Simulation summary

## Al diffusion along the Σ7 (21-30)[0001] symmetric tilt grain boundary in hcp Ru
DFT (PBEsol) results
remark: the same calculation in r2SCAN missed its lab check
segregation energy, E_seg, with respect to the most stable bulk site in Ru (negative for attraction): -0.85 eV